Computed values

Crystal	Symmetry	Case	Functional	Remark	Result
ordered Hf0.5Zr0.5O2	Pc, no. 7	sulfur at the oxygen position (S(O)), polar orthorhombic phase, Hf and Zr in alternate (001) planes, charge +3, spin 1/2, on the O site with 2 Hf and 1 Zr at a mean 2.11 Å, about C1 symmetry, nucleus: Zr with 7 O at 1.97 to 2.37 Å, 4.38 Å from the atom with the most spin	HSE06	this charge is never the stable one	CQ(⁹¹Zr) 21.5 MHz; ηQ 0.05; atomic spin population (Voronoi partitioning) 0.010 electrons; s-orbital spin population in the atom's PAW sphere 0.001 electrons; local p-channel spin population (PAW-sphere projection) 0.003 electrons; d-orbital spin population in the atom's PAW sphere 0.003 electrons
monoclinic ZrO2	P21/c	Mg on Zr's site next to a vacancy of O, charge -1, spin 1/2, on the O site with 3 Zr at a mean 2.09 Å, about C1 symmetry, nucleus: Zr with 7 O at 2.06 to 2.27 Å, 3.4 Å from the atom with the most spin	PBEsol on HSE06 geometries	not checked against measurements	CQ(⁹¹Zr) -25.3 MHz